First-principles data

SiH<sub>2</sub>/(2×2)-O/Ir(111) with a quarter monolayer of fcc-site O, molecular adsorption, coverage 0.98 nm⁻² by RPBE (remark: at best metastable, as a reacted form is lower in r2SCAN+rVV10; a bond of the surface opens) → shortest Si(adsorbate)-Ir(surface) bond length 2.38 angstrom